reaction [Co(H2O)6]²⁺ + C3H4N2 ⇌ [Co(C3H4N2)(H2O)5]²⁺ + H2O in aqueous solution, ligand, in any protonation state: pyrazole; PBE0-D3(BJ)/SMD//B3LYP-D4 with 12 explicit outer waters (remark: the same calculation in ωB97M-V/SMD missed its lab check; the method's mean absolute error on like measurements is 2.2 log units); log10 of the binding constant at 25 °C 3.8
beta-N4Si3, Rh on the Si site (Rh_Si), net spin 2 μB at charge -1 and 3 μB at charge -2; r2SCAN (remark: from an extrapolated curve; such barriers missed their lab check, and real ones can be far lower); classical capture barrier from the configuration-coordinate curves (hole capture at charge -2) 2.32 eV
the gas-phase dissociative ionization e⁻ + Cu(acac)(C2H4) → Cu(acac)⁺ + C2H4 + 2 e⁻, acac: acetylacetonato; PBE0-D3(BJ)//ωB97X-D3(BJ) (remark: not checked against measurements; the double hybrid and the other functionals disagree); thermochemical threshold energy at 0 K 9.14 eV
otherwise H-covered 4H-SiC(0001) with bilayer steps, reaction C2H4(g) → C2H4* (addition to dangling bonds; one C atom bonds to each site) at two neighbouring atoms of a step's edge (bare C and bare C), 2.62 nm² cell; transition-state theory on RPBE//r²SCAN+rVV10 (remark: r2SCAN+rVV10 missed its lab check on barriers; a spin crossing wasn't calculated; a structure isn't fully relaxed; its electronic state is in doubt); log10 of the rate of crossing the barrier in s⁻¹ (from the gas at 1 Torr, per free site, 1100 °C) -0.4; log10 of the rate of crossing the barrier in s⁻¹ (from the gas at 1 Torr, per free site, 1350 °C) 0.2; log10 of the rate of crossing the barrier in s⁻¹ (from the gas at 1 Torr, per free site, 1600 °C) 0.6
reaction MoH2Cp2* + H* → MoH2(Cp)* + CpH* on Si-terminated Mo3Si(110); rev-vdW-DF2 (remark: the saddle is only one stage's, and another may be higher; DFT didn't follow the whole path); Mo-C distance in the transition state (breaking bond) 2.28 Å; C-H distance in the transition state (forming bond) 1.84 Å; magnitude of the transition state's imaginary frequency (rigid slab) 804 cm-1; net Bader charge on the adsorbate in the transition state -0.99 e; zero-point correction to the forward barrier -0.13 eV
epitaxial In0.5Ga0.5As on InP(001) with no misfit strain relaxation, As atom (bonded to 1 Ga at 2.48 Å and 3 In at 2.62 to 2.63 Å; 0.8 Å into the In0.5Ga0.5As from the interface) in a stack; HSE06 ΔSCF (remark: atoms' shifts narrowly missed their lab check; one small model of the interface; the alloy is an ordered stand-in); core-level As 3d binding-energy shift (relative to the mean line inside the In0.5Ga0.5As) -0.04 eV
wurtzite GaN, W interstitial (W_i), charge +4, atom: N with 1 W at 1.78 Å and 3 Ga at 2.02 to 2.18 Å, 1.8 Å from the defect; PBEsol ΔSCF on r²SCAN geometries (remark: such values missed their lab check); core-level N 1s binding-energy shift (relative to the perfect crystal) 2.60 eV
hydroxylated monoclinic HfO2(-111), with 2.3 terminal OH and 2.3 bridging OH per nm², surface Hf atom (bonded to 7 O; 1.6 Å below the adsorbate-free surface's top heavy atom) beside intact adsorbed aniline, coverage 0.76 per nm²; r²SCAN ΔSCF on r²SCAN+rVV10 geometries (remark: its lab check passed, but had no case like this; less sure for a transition metal in a compound); core-level Hf 4f7/2 binding-energy shift (relative to the substrate's own line) 0.30 eV; initial-state part of the Hf 4f7/2 shift (relative to the substrate's own line) 0.18 eV; final-state (screening) part of the Hf 4f7/2 shift (relative to the substrate's own line) 0.12 eV
Al self-diffusion along the Σ19 (331)[1-10] symmetric tilt grain boundary in fcc Al; r2SCAN (remark: this method missed its lab check; may depend on the cell's width); activation energy including any defect formation (along [11-6]) 1.18 eV; activation energy in the easiest direction minus the bulk's -0.71 eV
monoclinic P4Re3 (space group C2/m, monoclinic), r2SCAN structure, axes b < c < a; LAK + Boltzmann transport with a constant relaxation time (remark: the same calculation in r2SCAN missed its lab check on Hall coefficients for a constant mean free path; the mean Hall coefficient's sign depends on the scattering that is assumed; so anisotropic that a polycrystal's value can lie far from the mean); ordinary weak-field Hall coefficient at 295 K (negative if electron-like) (averaged over directions) 0.259 ×10⁻¹⁰ m³/C
hydroxylated α-Al2O3(0001), with 15.3 bridging OH per nm², reaction O-H* + O-SiH3* → (O)2SiH2* + H2 (later ligand exchange; following O-H* + SiH3(NiPr2) → O-SiH3* + HNiPr2; the grafted Si is bonded to one O of the surface), 1.37 nm² cell; transition-state theory on HSE06-D3(BJ)//r²SCAN+rVV10 (remark: r2SCAN+rVV10 missed its lab check on barriers); log10 of the rate constant of crossing the barrier in s⁻¹ (100 °C) -4.6; log10 of the rate constant of crossing the barrier in s⁻¹ (200 °C) -1.1; log10 of the rate constant of crossing the barrier in s⁻¹ (300 °C) 1.2; log10 of the rate constant of crossing the barrier in s⁻¹ (400 °C) 2.9
EtOH adsorbed on a free monolayer of h-BN, coverage 0.74 per nm², intact; HSE06-D3//r²SCAN+rVV10 (remark: not checked against measurements); adsorption energy (negative if bound) -0.27 eV
SiHBr* → SiBr* + H* on Mo(321); harmonic transition-state theory on r²SCAN+rVV10//rev-vdW-DF2 (remark: the same calculation in rev-vdW-DF2 missed its lab check on barriers; the path may rise further; only an estimate, as no saddle converged); log10 of the forward rate constant in s⁻¹ (200 °C) 9.3; log10 of the forward rate constant in s⁻¹ (300 °C) 10.1; log10 of the forward rate constant in s⁻¹ (400 °C) 10.6; log10 of the backward rate constant in s⁻¹ (300 °C, per site at unit coverages) 13.1
bare amorphous InGaZnO4, surface O atom (bonded to Ga and 2 In; 2.9 Å below the adsorbate-free surface's top heavy atom) beside reacted (3-dimethylaminopropyl)dimethylindium (split into C6H15InN (on O) and CH3 (on In)), coverage 0.86 per nm²; HSE06 ΔSCF on r²SCAN+rVV10 geometries (remark: its lab check passed, but had no case like this; one small patch, and a learned potential made the glass; other products may be lower); core-level O 1s binding energy (from the vacuum level of the adsorbate-free surface, calibrated to one measured line) 535.87 eV; core-level O 1s binding-energy shift (relative to the substrate's own line) -0.18 eV
gas-phase reaction SiH3(CH2Ph) → SiH2 + toluene; ωB97M(2)//PBE0-D3(BJ) (remark: the same calculation in ωB97M-V missed its lab check); activation enthalpy at 298 K (one step) 293.3 kJ/mol
α-cristobalite SiO2(101) with 4.9 single silanols per nm², etch step (*O)3SiF + CF4(g) → (*O)2SiF2 + *OCF3 (CF4 breaking the Si-O back bond), 1.63 nm² cell; rev-vdW-DF2//r²SCAN+rVV10 (remark: r2SCAN+rVV10 missed its lab check on barriers); activation barrier (from the adsorbed state) 3.23 eV; transition-state energy (relative to the separated reactants) 3.06 eV; reverse barrier 2.56 eV; overall barrier (largest rise from any state to a later one) 3.23 eV